Li2ZnSi [No. 216] | optPBE-vdW (remark: doubtful: the gap is so narrow that the bands may be inverted) | hole conductivity effective mass (directional harmonic mean): 0.123 m₀
Ta2RuNiSn2 [No. 122] | DFT (PBEsol) | hole conductivity effective mass (directional harmonic mean): 0.548 m₀ | modulus of rigidity (Hill average): 77.92 GPa | Hill-averaged Young's modulus: 203.4 GPa | elastic stiffness coefficient c11: 281.0 GPa | elastic stiffness coefficient c12: 122.7 GPa | elastic stiffness coefficient c13: 120.8 GPa
Al2Si2TeSe [P2/m] | rev-vdW-DF2 | hole conductivity effective mass (directional harmonic mean): 0.328 m₀ | modulus of rigidity (Hill average): 20.16 GPa | Hill-averaged Young's modulus: 50.56 GPa | maximum zone-centre phonon frequency ω_max of the modelled cell: 478.8 cm⁻¹ | mixing enthalpy with respect to R-3m AlSiTe and R-3m AlSiSe: 1.699 meV/atom | VRH Poisson's ratio: 0.254
Ba5TaNb3O15 [No. 156] | DFT (r2SCAN) (remark: doubtful) | hole conductivity effective mass (directional harmonic mean): 1.613 m₀
ordered Zr0.75Ti0.25Se2 [No. 166] | r2SCAN+D3(BJ) (remark: doubtful: the gap is so narrow that the bands may be inverted) | hole conductivity effective mass (directional harmonic mean): 0.244 m₀
ZrSnPtS6 [Cm], sheet, 1 layer | optB88-vdW | hole conductivity effective mass (directional harmonic mean): 0.377 m₀
MgZnW2N4 [Imm2] | DFT (PBEsol) | hole conductivity effective mass (directional harmonic mean): 0.510 m₀ | mixing enthalpy with respect to P63/mmc MgWN2 and P63/mmc ZnWN2: -4.271 meV/atom
BaSr2Mg3O6 [C2] | DFT (PBEsol) | hole conductivity effective mass (directional harmonic mean): 2.857 m₀ | modulus of rigidity (Hill average): 38.47 GPa | Hill-averaged Young's modulus: 100.8 GPa | maximum zone-centre phonon frequency ω_max of the modelled cell: 639.4 cm⁻¹ | mixing enthalpy with respect to P3121 BaMgO2 and P3121 SrMgO2: 2.998 meV/atom | VRH Poisson's ratio: 0.310
CsKO [No. 12] | HISS+SOC (remark: doubtful) | hole conductivity effective mass (directional harmonic mean): 5.863 m₀
SnPtO4 [No. 12] | rVV10 | hole conductivity effective mass (directional harmonic mean): 2.316 m₀ | modulus of rigidity (Hill average): 55.45 GPa | Hill-averaged Young's modulus: 137.7 GPa | VRH Poisson's ratio: 0.241
MgCdZnSe3 [No. 156] | rSCAN | hole conductivity effective mass (directional harmonic mean): 0.371 m₀
Pb4SSeTe2 [Cm] | DFT (PBEsol) (remark: doubtful) | hole conductivity effective mass (directional harmonic mean): 0.118 m₀
BiSbSe2Te [No. 11] | r2SCAN+D3(BJ) | hole conductivity effective mass (directional harmonic mean): 0.335 m₀
MgZn7SeTe7 [No. 25] | r2SCAN+D3(BJ)-ATM | hole conductivity effective mass (directional harmonic mean): 0.254 m₀ | mixing enthalpy with respect to Pmm2 Mg8SeTe7 and Pmm2 Zn8SeTe7: -7.904 meV/atom
HgZn2S3 [R3m] | WC | hole conductivity effective mass (directional harmonic mean): 0.323 m₀
Sr2Y2O5 [C2/m] | DFT (PBEsol) (remark: doubtful) | hole conductivity effective mass (directional harmonic mean): 1.288 m₀
SnBiSe [No. 156] | mTASK | hole conductivity effective mass (directional harmonic mean): 0.203 m₀
ordered InP0.5Sb0.5 [No. 122] | hybrid DFT (HSE06) | hole conductivity effective mass (directional harmonic mean): 0.115 m₀
Ag2CdSiS3Te [No. 8] | DFT (r2SCAN) | hole conductivity effective mass (directional harmonic mean): 0.771 m₀
Cr2Ag2SbS6 [No. 12] | TM (remark: doubtful: the gap is so narrow that the bands may be inverted) | hole conductivity effective mass (directional harmonic mean): 0.983 m₀
La2CoAlO6 [No. 148] | r2SCAN+rVV10 | hole conductivity effective mass (directional harmonic mean): 3.355 m₀
GeBiSbSe4 [Pm] | r2SCAN+rVV10 | hole conductivity effective mass (directional harmonic mean): 0.286 m₀ | mixing enthalpy with respect to R3m GeBi2Se4 and R3m GeSb2Se4: 0.681 meV/atom
TlTaF6 [No. 225] | DFT (PBEsol) | hole conductivity effective mass (directional harmonic mean): 0.915 m₀ | modulus of rigidity (Hill average): 4.12 GPa | Hill-averaged Young's modulus: 11.30 GPa | elastic stiffness coefficient c11: 34.03 GPa | elastic stiffness coefficient c12: 4.89 GPa
Mg2BrI3 [Pm], sheet, 2 layers | DFT (LDA) | hole conductivity effective mass (directional harmonic mean): 0.489 m₀